Computed values

FeGaO4 (No. 109), (001) in-plane biaxial strain of -0.8%; DFT-r2SCAN; V/N: 9.4 Å³ per atom